Computed values

We ran r2SCANh on orthorhombic Al27Cu9As17PSe18 (space group Pmm2, orthorhombic) and found that its net spin moment is 0.0 μB/atom.